tetragonal Ag-Cu compound Ag₇Cu₃ [No. 123] was studied in DFT-LDA (remark: doubtful: it includes the strain energy of another functional's geometry), where its formation energy per atom equals 0.06 eV/atom.